GaBP2 (P-4m2) / optB88-vdW / formation energy from the elements: -0.22 eV/atom
half-Heusler TiRhSb / PBEsol / formation energy from the elements: -0.85 eV/atom
wurtzite CdS (P6₃mc, hexagonal), under 4.5 GPa / LDA / harmonic mean of the directional hole effective masses: 0.309 m₀ [experiment: CdS (P63mc) at ambient pressure: hole mass = 0.8 m_e (300 K)]
NaIn (Fd-3m), -1.2% biaxial strain in the (001) plane / PBEsol / resistivity–mean free path product in the basal plane: 30.69 10⁻¹⁶ Ω m² / ρλ along the c-axis: 26.42 10⁻¹⁶ Ω m² / strain energy per atom: 0.552 meV atom⁻¹ / half-trace of the in-plane stress tensor (compression negative): -0.335 GPa